Experimentally, NbNi2Al (Heusler, Fm-3m) has a Debye temperature of 280 K. At the PBEsol level, NbNi2Al [P63/mmc] shows an elastic stiffness c33 of 375.4 GPa, an elastic stiffness c44 of 74.82 GPa, a Poisson's ratio from the Hill-averaged bulk and shear moduli of 0.299, a speed of sound (longitudinal, polycrystalline) of 6.553 km s⁻¹, a shear sound speed (polycrystalline) of 3.508 km s⁻¹ and a Debye temperature from elastic constants of 492.7 K.
According to HSE12s, ScZn2Ga [No. 123] has an elastic stiffness c33 of 123.6 GPa, an elastic stiffness c44 of 63.87 GPa and a Poisson's ratio from the Hill-averaged bulk and shear moduli of 0.253.
At the rVV10 level, Pt3TeS4Se [No. 146] shows an elastic stiffness c33 of 35.75 GPa, an elastic stiffness c44 of 27.16 GPa and a Poisson's ratio from the Hill-averaged bulk and shear moduli of 0.241.
At the PBEsol level, KCaAs [No. 129] shows an elastic stiffness c33 of 38.92 GPa, an elastic stiffness c44 of 6.21 GPa, a Poisson's ratio from the Hill-averaged bulk and shear moduli of 0.299, a speed of sound (longitudinal, polycrystalline) of 3.815 km s⁻¹, a shear sound speed (polycrystalline) of 2.043 km s⁻¹ and a Debye temperature from elastic constants of 212.9 K.
According to PBEsol, NbIr2Rh [No. 123] has an elastic stiffness c33 of 517.1 GPa, an elastic stiffness c44 of 246.1 GPa and a Poisson's ratio from the Hill-averaged bulk and shear moduli of 0.242.
According to PBEsol, Pd2AuZn [No. 123] has an elastic stiffness c33 of 192.0 GPa, an elastic stiffness c44 of 89.44 GPa, a Poisson's ratio from the Hill-averaged bulk and shear moduli of 0.401, a speed of sound (longitudinal, polycrystalline) of 4.099 km s⁻¹, a shear sound speed (polycrystalline) of 1.666 km s⁻¹ and a Debye temperature from elastic constants of 228.3 K.
According to HSEsol, RhPt4Cu7 [No. 164] has an elastic stiffness c33 of 317.7 GPa, an elastic stiffness c44 of 57.59 GPa and a Poisson's ratio from the Hill-averaged bulk and shear moduli of 0.325.
At the PBEsol level, Ti4Ru5Si [No. 123] shows an elastic stiffness c33 of 463.7 GPa, an elastic stiffness c44 of 95.00 GPa, a Poisson's ratio from the Hill-averaged bulk and shear moduli of 0.291, a speed of sound (longitudinal, polycrystalline) of 6.786 km s⁻¹, a shear sound speed (polycrystalline) of 3.687 km s⁻¹ and a Debye temperature from elastic constants of 511.1 K.